Within optB86b-vdW, Cd2HfAlPd4 in P4/nmm, tetragonal (periodic 2/2 multilayer) (remark: doubtful: it includes the strain energy of another functional's geometry) is found to have a heat of formation of -0.59 eV atom⁻¹.